First-principles data

rev-vdW-DF2 run on otherwise H-covered Si(111), band of the scissor of PH2 bonded to Si (one mode per cell) at the reacting site after the step PH3(g) → PH2* + H* (at two neighbouring top atoms (bare Si and bare Si)), 1.2 nm² cell (remark: the product may have lower forms) finished: harmonic wavenumber = 1044 cm-1